| Formula | Space group | Method | Resistivity times mean free path along worst axis [×10⁻¹⁶ Ω m²] |
|---|---|---|---|
| Ba2CdGa7 | #115 | r2SCAN | 45.3 |
| LaNiGa3 | #119 | r2SCAN | 14.6 |